dangling bond on an In atom bonded to two P and one O, close to the interface of In-terminated InP(001) with Al2O3, 0.4 Å into the InP from interface 2, the lower cation-terminated (001) face of InP against Al2O3, total charge 0, reaction: In-H + H′2 → In-H′ + HH′
functional: HSE
remark: one path at one site in one model; not checked against measurements
relative energy of the initial configuration (zero: neutral passivated defect alone + gaseous H2): 0.15 eV
energy of the activated complex (ref. charge-neutral passivated site alone and free H2): 0.84 eV

a Si dangling bond (backed by three O) near the interface of SiO2 on Si0.75Ge0.25(110) strained to Si, 4.3 Å into the amorphous SiO2 from interface 2, total charge 0, reaction: Si-H + H′2 → Si-H′ + HH′
functional: HISS
remark: one path at one site in one model; the same calculation in HSE06 missed its lab check
relative energy of the initial configuration (zero: neutral passivated defect alone + gaseous H2): 0.13 eV
energy of the activated complex (ref. charge-neutral passivated site alone and free H2): 2.86 eV
E_FS relative to isolated neutral passivated site + H2(g): 0.23 eV